Calculated properties

Calculations on C substituting for N (site 5 of 8) in WMo2CrN4 (P3m1) (12.5% C) with r2SCAN meta-GGA yield a lattice constant a of 2.814 Å, a lattice constant c of 22.37 Å, a mean distance from the doped site to its 6 nearest neighbours of 2.056 Å and a change in volume per atom of 0.268 %. Calculations on As substituting for Ta in L12 TaCo3 (Pm-3m) (1 in 8) with rVV10 yield a substitution energy of 1.67 eV. Calculations on SrSeV2O8 (C2/m) with r2SCAN meta-GGA yield a lattice constant a of 8.478 Å, a lattice constant b of 5.659 Å, a lattice constant c of 7.299 Å, a density of 3.764 g/cm³, a mean distance to the nearest neighbour of 1.801 Å and a mean distance from Se to its 6 nearest neighbours of 2.003 Å. Calculations on the (110) surface of monoclinic platinum nickel antimonide (PtNiSb4) (P2/m) (slab thickness = 6.3 Å) with MACE-MPA-0 (machine-learned potential) yield a surface energy of 0.57 J/m2. Calculations on the (100) surface of orthorhombic indium sulfide (In2S3) (Imm2) (slab thickness = 11.8 Å) with r2SCAN meta-GGA yield a surface energy of 0.42 J/m2. With PET-OMat-S+D3(BJ) (machine-learned potential), we obtain for rhombohedral hafnium platinum nickel silicide (Hf2PtNiSi2) (R3m) an energy of formation of -0.89 eV/atom. Calculations on the (110) surface of Ba2FeBiO6 (Fm-3m) (11.7 Å film) with DFT (PBEsol) (remark: not the ground state) yield an ionization energy of 4.59 eV. Calculations on a substitutional arsenic impurity at the copper site in delafossite CuLaO2 (site fraction 1/8) with B3LYP yield a calculated gap between filled and empty levels of 1.859 eV and a net spin moment of the cell of 2 μB. Calculations on tetragonal Ta4Nb5 intermetallic (I4/mmm) with OFR2 (remark: doubtful: it includes the strain energy of another functional's geometry) yield an energy of formation of 0.00 eV/atom. With SevenNet-l3i5+D3(BJ) (machine-learned potential), we obtain for a free-standing 2D crystal of monoclinic strontium magnesium iodide (SrMg2I6) (C2/m) (2L) a cleavage energy of 0.20 J/m2. Calculations on a substitutional antimony impurity at the tin site (next to 2 Bi, 6 Sc and 4 Sn) in tetragonal Sc2Sn3Bi intermetallic (I4_1/amd) (site fraction 1/12) with DFT (PBEsol) (remark: doubtful: it relaxed to a cell whose proportions differ from the given one's by over 8%) yield a substitution energy of -0.10 eV. Calculations on a substitutional molybdenum impurity at the iron site in rhombohedral manganese iron silicide (MnFe3Si4) (R3) (site fraction 1/12) with BEEF-vdW (remark: doubtful: it includes the strain energy of another functional's geometry) yield a substitution energy of 0.91 eV. Calculations on a neutral copper antisite on the magnesium site in hexagonal AgCuMg3Y3Zn (P-6) (supercell of 27 atoms) with HSE06 hybrid DFT yield a density of states within about 0.4 eV of the Fermi level of 0.673 states/eV per atom. With HSE06 hybrid DFT, we obtain for a substitutional chlorine impurity at the oxygen site (site 2 of 3) in monoclinic lanthanum tungsten oxide (La2WO6) (P2_1/c) (x_Cl = 8.33%) a lattice constant a of 5.741 Å, a lattice constant b of 6.274 Å, a lattice constant c of 9.441 Å, a mean distance from the doped site to its nearest neighbour of 2.842 Å and a change in volume per atom of 5.129 %. With HSE06 hybrid DFT, we obtain for orthorhombic hafnium nickel germanide (HfNiGe) (Pnma) (remark: doubtful: it includes the strain energy of another functional's geometry) an energy of formation of -0.82 eV/atom. Calculations on tetragonal HfNi8 intermetallic (I4/mmm) with DFT (PBEsol) yield a density of states within about 0.2 eV of the Fermi level of 1.316 states/eV per atom, a spin polarisation near the Fermi level of -46.56 %, a shear modulus (Hill average) of 88.22 GPa, a Young's modulus (Hill average) of 232.7 GPa, an elastic constant C11 of 354.3 GPa and an elastic constant C12 of 109.8 GPa.